We ran HSE06 hybrid DFT on Cu on Zn's site next to a vacancy of Zn in wurtzite ZnO (P63mc) (charge -1, spin 1, about Cs symmetry, nucleus: Zn with 4 O at 1.96 to 2.01 Å, 3.28 Å from the atom with the most spin, mean of 2 alike) (remark: the isotropic part lacks core polarization) and found that its smallest-magnitude principal value of the ⁶⁷Zn hyperfine tensor is -2.10 MHz, its intermediate-magnitude principal value of the ⁶⁷Zn hyperfine tensor is -2.34 MHz and its largest-magnitude principal value of the ⁶⁷Zn hyperfine tensor is -2.89 MHz.